First-principles data

With harmonic transition-state theory on optB88-vdW//rev-vdW-DF2, we obtain for the reaction (CH3)3CNH2* → CH3C(CH2)(CH3)NH2* + H* on Rh(111) precovered with 3.0 CH2CHCH2 per nm² (1.01 nm² cell) (remark: the same calculation in rev-vdW-DF2 missed its lab check on clean surfaces' barriers; the layer rearranges into a higher form than its reference, and a lower one may exist; may be too fast, as any rise to the separated fragments isn't counted) a log10(k_f/s⁻¹) at 200 °C of 3.2, a log10(k_f/s⁻¹) at 300 °C of 4.8 and a log10(k_f/s⁻¹) at 400 °C of 5.9.
With harmonic transition-state theory on optB88-vdW//rev-vdW-DF2, we obtain for the reaction MoO(CH2CHCH2)* → Mo(CH2CHCH2)* + O* on Mo(111) (remark: the same calculation in rev-vdW-DF2 missed its lab check on barriers) a log10(k_f/s⁻¹) at 200 °C of 6.3, a log10(k_f/s⁻¹) at 300 °C of 7.6, a log10(k_f/s⁻¹) at 400 °C of 8.5 and a log10 of the site-normalized backward rate constant in s⁻¹ at unit coverages, 300 °C of 8.0.
Calculations on decomposition of adsorbed CCCH(O)O to adsorbed HCOO and adsorbed C2 on the Ir(100) surface with harmonic transition-state theory on rev-vdW-DF2 (remark: this method missed its lab check on barriers) yield a log10(k_f/s⁻¹) at 200 °C of 10.7, a log10(k_f/s⁻¹) at 300 °C of 11.3, a log10(k_f/s⁻¹) at 400 °C of 11.7 and a log10 of the site-normalized backward rate constant in s⁻¹ at unit coverages, 300 °C of 3.1.
With harmonic transition-state theory on RPBE//rev-vdW-DF2, we obtain for the reaction Ru(CO)5* + O* → Ru(CO)4* + CO2* on Ru(0001) precovered with 5.0 O per nm² (1.59 nm² cell) (remark: a ligand is bound by another atom than usual; an adsorbed state may be short-lived; the barrier may be far too high, as the path may not begin at the reactant's lowest pose; may be too fast, as any rise to the separated fragments isn't counted) a lg(k_f/s⁻¹) at 200 °C, site-normalised, unit coverages of -7.1, a lg(k_f/s⁻¹) at 300 °C, site-normalised, unit coverages of -3.4 and a lg(k_f/s⁻¹) at 400 °C, site-normalised, unit coverages of -0.9.